BiSbTe3 [P2/m], P at the Sb position (P(Sb)), ordered alloy by DFT-HSE06 → distance from the P atom to its nearest neighbour, Te (charge 0) 2.54 Å, displacement of the P atom from the lattice site (charge 0) 0.35 Å